Simulation summary

## InGaZnO4 (amorphous), O atom (bonded to 2 In and 2 Zn; 3.80 Å from the defect) at an O vacancy holding two H (charge +2; as one H on metal and a hydroxyl; the missing O was bonded to 3 In and 1 Ga; nearest metals In at 2.1 Å, In at 2.2 Å, Ga at 2.3 Å, In at 2.4 Å and Ga at 3.4 Å)
DFT (r2SCAN) results
remark: not checked against measurements; a learned potential made the glass; without the cell's charged background, about 0.2 eV higher per unit of positive charge; with the core hole its sign may differ
initial-state O 1s binding-energy shift (relative to its element's mean in the defect-free film): -0.10 eV
initial-state O 1s binding-energy shift (relative to the same atom without the defect): -0.01 eV